crystal, space group, system, functional, result, lab value
hexagonal Zn3SnO5, P63/mmc, spin-unpolarized, r2SCAN, density 6.00 g/cm³; cohesive energy 3.98 eV/atom; states at Fermi level 0.066 per eV per atom, -
Na4MnO4, P-1, -, r2SCAN+U, density 2.93 g/cm³; energy above competing phases 27 meV/atom, -
monoclinic In3F5, Pm, -, r2SCAN+rVV10, density 5.37 g/cm³; energy above competing phases 6 meV/atom; cohesive energy 3.91 eV/atom, -
orthorhombic La2Yb2Te5, Pnma, -, r2SCAN+rVV10, density 7.18 g/cm³; energy above competing phases 29 meV/atom; cohesive energy 4.67 eV/atom; states at Fermi level 0.53 per eV per atom, -
orthorhombic sodium metaantimonate, Ima2, spin-unpolarized, r2SCAN, density 3.69 g/cm³; cohesive energy 3.86 eV/atom, "NaSbO3 (R-3): density = 4.8 g/cm³ (powder, commercial grade, about 95% pure)"
tetragonal BaWF8, P42/mbc, -, r2SCAN, density 6.00 g/cm³; energy above competing phases -38 meV/atom; cohesive energy 5.02 eV/atom, -
monoclinic Sb2B4O8(C2O4), P21/c, -, r2SCAN+rVV10, density 3.58 g/cm³; energy above competing phases 121 meV/atom; cohesive energy 5.88 eV/atom, -
tetragonal NbCuSi, P4/nmm, spin-unpolarized, r2SCAN+rVV10, density 7.38 g/cm³; cohesive energy 5.78 eV/atom; states at Fermi level 0.147 per eV per atom, -
orthorhombic FeHgSn2, Aea2, -, r2SCAN, density 8.78 g/cm³; energy above competing phases 189 meV/atom; cohesive energy 2.72 eV/atom; states at Fermi level 0.49 per eV per atom, -
orthorhombic VPd5, Cmmm, -, PBEsol, density 11.35 g/cm³; energy above competing phases 4 meV/atom; states at Fermi level 1.05 per eV per atom, -
monoclinic La2SbO5, P21/c, -, r2SCAN+rVV10, density 6.50 g/cm³; energy above competing phases 64 meV/atom; cohesive energy 6.18 eV/atom, -
LaCu3Sb2, C2/m, no spin, r2SCAN+rVV10, density 7.89 g/cm³; cohesive energy 4.15 eV/atom; states at Fermi level 0.076 per eV per atom, -
BaCo8RuSi4, I4/mcm, -, r2SCAN, density 7.44 g/cm³; energy above competing phases 169 meV/atom; cohesive energy 4.80 eV/atom; states at Fermi level 0.50 per eV per atom, -
BiFe4SbO9, Pmc21, -, r2SCAN+U, density 5.71 g/cm³, -
orthorhombic Zr2RuO6, Pmn21, -, r2SCAN, density 5.82 g/cm³; energy above competing phases 63 meV/atom; cohesive energy 6.69 eV/atom; states at Fermi level 0.13 per eV per atom, -
MnFe3Sc4O12, P31m, -, r2SCAN+U, density 4.45 g/cm³; energy above competing phases 18 meV/atom, -
cubic HfWRu, F-43m, -, r2SCAN, density 13.23 g/cm³; energy above competing phases 852 meV/atom; cohesive energy 6.60 eV/atom; states at Fermi level 0.82 per eV per atom, -
tetragonal YScPa2O8, P-42m, -, r2SCAN, density 8.02 g/cm³; energy above competing phases 13 meV/atom; cohesive energy 7.58 eV/atom, -
tetragonal Mn5Pd4Sn3, I4/mmm, -, r2SCAN, density 8.94 g/cm³; energy above competing phases 14 meV/atom; cohesive energy 3.90 eV/atom; states at Fermi level 0.42 per eV per atom, -
AlCrO4F, Pnma, -, r2SCAN+rVV10, density 3.23 g/cm³; energy above competing phases -30 meV/atom; cohesive energy 5.37 eV/atom, -
tetragonal CsFeO2, I-42d, -, r2SCAN+U, density 4.94 g/cm³, -
cubic Ta15MnC16, Im-3m, -, r2SCAN, density 13.90 g/cm³; energy above competing phases 26 meV/atom; cohesive energy 8.26 eV/atom; states at Fermi level 0.35 per eV per atom, -
orthorhombic Ni2InSb3, Imm2, -, r2SCAN+rVV10, density 7.33 g/cm³; energy above competing phases 63 meV/atom; cohesive energy 3.66 eV/atom; states at Fermi level 0.44 per eV per atom, -
orthorhombic CaMgRh2O5, Cmcm, -, r2SCAN, density 6.07 g/cm³; energy above competing phases 65 meV/atom; cohesive energy 5.10 eV/atom, -